At the ωB97M-V//ωB97X-D3(BJ) level, the reaction TaCl₅(NH₃)(g) → TaCl₅(g) + NH₃(g) (remark: not checked against measurements) shows a BDE(0 K) of 1.22 eV.